With PBEsol on HSE06 geometries, we obtain for Fe on Al's site in alpha-Al2O3 (space group R-3c) (charge +2, spin 3/2, about C3 symmetry, nucleus: Al with 6 O at 1.82 to 2.03 Å, 2.84 Å from the atom with the most spin, mean of 3 alike) (remark: the isotropic part lacks core polarization) an isotropic ²⁷Al hyperfine coupling a of 3.25 MHz and an axial ²⁷Al hyperfine coupling b (A∥ = a + 2b) of 1.05 MHz.
Calculations on Si on Al's site in wurtzite AlN (space group P63mc) (charge 0, spin 1/2, about Cs symmetry, nucleus: Al with 4 N at 1.88 to 1.91 Å, 5.22 Å from the atom with the most spin, mean of 2 alike) with HSE06 (remark: this charge is never the stable one; the isotropic part lacks core polarization) yield an isotropic ²⁷Al hyperfine coupling a of 33.2 MHz and an axial ²⁷Al hyperfine coupling b (A∥ = a + 2b) of 1.08 MHz.